Simulation summary

rigid-ion Morse (force field) run on O8 Si1 Ti1 Zn4 (F4̄3m) finished: bulk modulus K = 175 GPa
PBEsol run on LaGe2NbO8 (I-4m2) finished: bulk modulus K = 174 GPa
PET-OMat-S (machine-learned potential) run on Co1 Ge1 Ni1 Si1 (P2₁/m) finished: bulk modulus K = 161 GPa
PET-OMAD-S (machine-learned potential) run on ordered Sr₁.₅Ca₁.₅Hg₂ (Amm2) finished: bulk modulus K = 28 GPa